Computed values

Sb4Se3Te3 [No. 31], -1% biaxial strain parallel to (010); HSE06@PBE; theoretical min. direct gap: 0.739 eV
Ir2CoAl3 [C2/m], -2.4% uniaxial strain along [010]; r2SCAN; theoretical band gap: 0.0 eV
MnSe [P63/mmc]; LDA; highest spin magnetic moment among all atomic sites: 4.137 Bohr magnetons
AlAg [No. 166]; PBE; min. optical phonon freq. at Γ (imag. as negative): 122.3 cm⁻¹